Computed values

We ran HSE06 ΔSCF on r²SCAN+rVV10 geometries on a C atom (bonded to H and 2 C; one of 5 alike) of intact adsorbed aniline on aminated (001) surface of monoclinic HfO2 with 3.8 bridging NH2 and 3.8 bridging OH groups per nm² (adsorbed at a surface density of 0.95 × 10¹⁴ per cm²) (remark: not checked against measurements; the surface is metastable, as it has a lower form) and found that its core-level C 1s binding-energy shift (relative to C bonded to H and 2 C in gaseous aniline, 1.39 and 1.40 Å from its heavy neighbours) is -0.39 eV.
We ran r²SCAN + a Boltzmann size-effect model on damiaoite (PtIn2) (Fuchs–Sondheimer p = 0, no grain-boundary scattering, averaged over orientations) (remark: not checked against measurements; its bulk resistivity comes from a calculation that missed its lab check) and found that its line resistivity at 295 K (5 nm CD, aspect ratio 1) is 24.1 μΩ cm, its line resistivity at 295 K (10 nm CD, aspect ratio 1) is 14.8 μΩ cm, its line resistivity at 295 K (20 nm CD, aspect ratio 1) is 10.1 μΩ cm and its line resistivity at 295 K (50 nm CD, aspect ratio 1) is 7.34 μΩ cm.
When the reaction SiH* → H* + Si* on Si/Ti-terminated C54-TiSi2(131) (axes a < b < c) is calculated with harmonic transition-state theory on rev-vdW-DF2 (remark: this method missed its lab check on barriers), the lg(k_fwd/s⁻¹) at 200 °C is 11.5, the lg(k_fwd/s⁻¹) at 300 °C is 11.8, the lg(k_fwd/s⁻¹) at 400 °C is 12.1 and the log10 of the reverse reaction rate per site in s⁻¹ at unit coverages and 300 °C is 11.3.
We ran DFT (r2SCAN) on O interstitial in amorphous In-Ga-Zn-O (In:Ga:Zn = 10:1:1) (at a site where it rests at charge 0 as a peroxide ion, with O bonded to In at 2.13 Å, In at 2.20 Å, and O bonded to In at 2.14 Å, In at 2.29 Å, In at 2.47 Å, Fermi level at the conduction band minimum, against ½O2) (remark: a learned potential made the glass; not checked against measurements, and a related check on crystals missed; a single hole may be bound too weakly; one site in one model) and found that its ΔEf (charge -1) is 0.05 eV.